Simulation summary

Calculations on Ca6Mg2N (space group Fm-3m) with r²SCAN+rVV10 yield a mean density of states in a window of roughly ±0.2 eV centred on EF of 0.795 states/eV per atom.